* C, N substituting for C in a sheet, 1 in 32: DFT-PBE E_vac − EF 3.3 eV
* TiNbGe2 (space group Cmmm), (010) slab, 9.4 Å film: DFT-PBEsol E_vac − EF 3.8 eV
* NiCu, (001) film, about 8 Å thick ({311} on the underlying cubic axes), with Ag for the outermost Cu: DFT-r2SCAN (remark: doubtful) E_vac − EF 4.3 eV
* NiCu2 (space group Immm), (001) surface, 11.2 Å film: DFT-r2SCAN E_vac − EF 4.6 eV
* PtCoO2 delafossite, (11-20) slab, 5.6 Å film: DFT-r2SCAN E_vac − EF 5.1 eV
* Fe3Co2Pd (space group Cmmm), (100) surface, 6.0 Å film: DFT-PBE E_vac − EF 4.7 eV
* WGeSi (space group Fmm2), (010) slab, 14.0 Å film: DFT-PBE E_vac − EF 4.4 eV
* manganese bismuth (space group P63/mmc), (11-20) slab, 4.1 Å film: DFT (LDA) E_vac − EF 4.4 eV
* yttrium phosphide (space group Fm-3m), (001) slab, 22.4 Å film: PBE+SOC E_vac − EF 4.1 eV
* AlCu (space group P-6m2), (11-20) slab, 5.5 Å film: DFT-r2SCAN E_vac − EF 4.1 eV
* KVSe2 (space group C2/c), (001) slab, 10.4 Å film: optB88-vdW E_vac − EF 4.1 eV
* NiFe, (001) film, about 9 Å thick ({10-10} on the underlying hexagonal axes), with Cu for the outermost Fe: DFT-PBEsol E_vac − EF 5.0 eV
* BaPtSi3 (space group I4mm), (100) slab, 4.4 Å film: DFT-r2SCAN E_vac − EF 3.5 eV
* Nb3VC2 (space group P3m1), (11-20) slab, 9.3 Å film: DFT-PBEsol E_vac − EF 3.4 eV
* LaNi2Si (space group R-3m), (11-20) slab, 8.0 Å film: DFT-PBEsol E_vac − EF 3.8 eV
* C49 titanium disilicide (space group Cmcm), (001) slab, 3.6 Å film: revPBE E_vac − EF 4.2 eV [measured: TiSi2 (Fddd): work function 3.95 eV]
* B20 nickel monosilicide, (001) slab, 8.9 Å film: DFT-r2SCAN E_vac − EF 4.8 eV [measured: NiSi (Pnma): work function 4.7 eV]
* SrAg2Si2 (space group I4/mmm), (100) surface, 8.6 Å film: DFT-PBEsol E_vac − EF 3.6 eV
* Fe2CoNi (space group Cm), (010) slab, 7.5 Å film: r2SCAN+rVV10 E_vac − EF 4.2 eV
* CuAu-type NaBi, (101) slab, 8.5 Å film: DFT-PBE E_vac − EF 3.6 eV
* Si2CGe (space group P3m1), (11-20) surface, 5.2 Å film: DFT-PBEsol E_vac − EF 4.9 eV
* B20 PtGa, (001) slab, 5.0 Å film: DFT-PBE E_vac − EF 4.8 eV
* V2Al5 (space group P4/mbm), (100) surface, 13.4 Å film: DFT-PBE E_vac − EF 4.2 eV
* vanadium monoboride, (001) film, about 9 Å thick: DFT-r2SCAN E_vac − EF 3.9 eV
* Pt2Ga3, (0001) film, about 10 Å thick, with Al for the outermost Ga: DFT-r2SCAN E_vac − EF 4.2 eV
* TiSSe (space group P3m1), sheet, 3 layers: MS2 E_vac − EF 5.5 eV
* PtCu3 (space group C2/m), (010) slab, 4.1 Å film: DFT-PBEsol E_vac − EF 4.8 eV
* BC15, sheet, middle pair: WC (remark: doubtful) E_vac − EF 5.3 eV
* Cu3Au-type MnZn3, (111) slab, 4.4 Å film: DFT-PBE (remark: not the ground state) E_vac − EF 4.3 eV
* gallium phosphide, (110) film, about 10 Å thick, with N for the outermost P: DFT-PBEsol E_vac − EF 4.9 eV
* OsGa3 (space group P42/mnm), (001) slab, 16.9 Å film: DFT-PBEsol E_vac − EF 4.6 eV
* Zr2TiNbN4 (space group C2/m), (010) slab, 7.9 Å film: DFT-PBEsol E_vac − EF 2.7 eV